Calculated properties

At the DFT-r2SCAN level, AgZn₃ [P6̄m2] (wavelength: 633, thickness: 10) shows a lowest principal plasma energy of 8.18 eV, a second-largest principal plasma energy ħω_p as a fraction of the largest of 0.98, a R at 633 nm of 73 %, a plasmonic quality factor −ε1/ε2 at 633 nm of 0.62, a CIELAB lightness of 89 and a CIELAB a* of 0.00.
At the r2SCAN+rVV10 level, KBaCu₂Te₄ [I4mm] shows a lowest principal plasma energy of 0.12 eV, a second-largest principal plasma energy ħω_p as a fraction of the largest of 1, a solar absorptivity of a planar surface of 50 %, a daylight transmittance at a film thickness of 10 nm of 85 %, a plasmonic quality factor −ε1/ε2 at 633 nm of 0.00 and a R at 633 nm of 38 %.
According to DFT-PBEsol, CaNi2Ge2 [I4/mmm] (wavelength: 633, thickness: 10) has a lowest principal plasma energy of 5.26 eV, a second-largest principal plasma energy ħω_p as a fraction of the largest of 0.99, a R at 633 nm of 42 %, a plasmonic quality factor −ε1/ε2 at 633 nm of 0.06, a CIELAB lightness of 70 and a CIELAB a* of 2.
According to DFT-PBEsol, InZr₂Te₄ [P2/m] (wavelength: 555, thickness: 200) has a lowest principal plasma energy of 1.55 eV, a second-largest principal plasma energy ħω_p as a fraction of the largest of 0.98, a R at 555 nm of 29 %, a plasmonic quality factor −ε1/ε2 at 555 nm of 0.00, a CIELAB lightness of 61.7 and a CIELAB a* of 2.
According to r2SCAN+rVV10, SrNi₂Si [P6₃/mmc] has a lowest principal plasma energy of 1.60 eV, a second-largest principal plasma energy ħω_p as a fraction of the largest of 1, a solar absorptivity of a planar surface of 42 % and a daylight transmittance at a film thickness of 10 nm of 36.8 %.
According to r2SCAN+rVV10, Y₄P₃S [I4/mmm] has a lowest principal plasma energy of 3.80 eV, a second-largest principal plasma energy ħω_p as a fraction of the largest of 1, a solar absorptivity of a planar surface of 61 %, a daylight transmittance at a film thickness of 10 nm of 53 %, a plasmonic quality factor −ε1/ε2 at 1550 nm of 4.06 and a R at 1550 nm of 90 %.
According to r2SCAN+rVV10, KSrNb2O6 [P4/mmm] has a lowest principal plasma energy of 3.80 eV, a second-largest principal plasma energy ħω_p as a fraction of the largest of 0.97, a solar absorptivity of a planar surface of 51 %, a daylight transmittance at a film thickness of 10 nm of 98 %, a plasmonic quality factor −ε1/ε2 at 633 nm of 0.00 and a R at 633 nm of 2 %.
According to DFT-r2SCAN, Hf₂Pd [I4/mmm] (wavelength: 633, thickness: 10) has a lowest principal plasma energy of 4.61 eV, a second-largest principal plasma energy ħω_p as a fraction of the largest of 1, a R at 633 nm of 62 %, a plasmonic quality factor −ε1/ε2 at 633 nm of 0.08, a CIELAB lightness of 80 and a CIELAB a* of 3.
At the DFT-r2SCAN level, YMgO [Cmce] shows a lowest principal plasma energy of 0.33 eV, a second-largest principal plasma energy ħω_p as a fraction of the largest of 0.93, a solar absorptivity of a planar surface of 32 %, a daylight transmittance at a film thickness of 10 nm of 54 %, a plasmonic quality factor −ε1/ε2 at 633 nm of 0.66 and a R at 633 nm of 71 %.
At the DFT-r2SCAN level, LaSc₂S₄ [Cmcm] shows a lowest principal plasma energy of 1.53 eV, a second-largest principal plasma energy ħω_p as a fraction of the largest of 0.45, a solar absorptivity of a planar surface of 73 %, a daylight transmittance at a film thickness of 10 nm of 88 %, a plasmonic quality factor −ε1/ε2 at 633 nm of 0.00 and a R at 633 nm of 13 %.
At the DFT-PBEsol level, B1 TbTe (wavelength: 532, thickness: 10) shows a lowest principal plasma energy of 5.99 eV, a second-largest principal plasma energy ħω_p as a fraction of the largest of 1, a R at 532 nm of 17 %, a plasmonic quality factor −ε1/ε2 at 532 nm of 0.00, a CIELAB lightness of 54 and a CIELAB a* of 18.
According to DFT-r2SCAN, Cs₂CuCrS₄ [Fddd] has a lowest principal plasma energy of 0.48 eV, a second-largest principal plasma energy ħω_p as a fraction of the largest of 0.38, a solar absorptivity of a planar surface of 82 %, a daylight transmittance at a film thickness of 10 nm of 68 %, a plasmonic quality factor −ε1/ε2 at 633 nm of 0.00 and a R at 633 nm of 21 %.
According to DFT-PBEsol, Sr2Au3As [Fmmm] (wavelength: 1550, thickness: 10) has a lowest principal plasma energy of 1.33 eV, a second-largest principal plasma energy ħω_p as a fraction of the largest of 0.93, a R at 1550 nm of 50 %, a plasmonic quality factor −ε1/ε2 at 1550 nm of 0.00, a CIELAB lightness of 76 and a CIELAB a* of -3.
According to DFT-r2SCAN, Sc₅SiSe₅ [Cm] has a lowest principal plasma energy of 2.61 eV, a second-largest principal plasma energy ħω_p as a fraction of the largest of 0.88, a solar absorptivity of a planar surface of 65 %, a daylight transmittance at a film thickness of 200 nm of 0.00 %, a plasmonic quality factor −ε1/ε2 at 555 nm of 0.00 and a R at 555 nm of 33 %.
According to DFT-r2SCAN, tetragonal WB (wavelength: 633, thickness: 10) has a lowest principal plasma energy of 4.95 eV, a second-largest principal plasma energy ħω_p as a fraction of the largest of 1, a R at 633 nm of 61 %, a plasmonic quality factor −ε1/ε2 at 633 nm of 0.03, a CIELAB lightness of 83 and a CIELAB a* of -2.
At the DFT-r2SCAN level, ZrTi₃N₄ [Cmmm] shows a lowest principal plasma energy of 7.12 eV, a second-largest principal plasma energy ħω_p as a fraction of the largest of 0.99, a solar absorptivity of a planar surface of 22 %, a daylight transmittance at a film thickness of 200 nm of 0.00 %, a plasmonic quality factor −ε1/ε2 at 555 nm of 2.49 and a R at 555 nm of 76 %.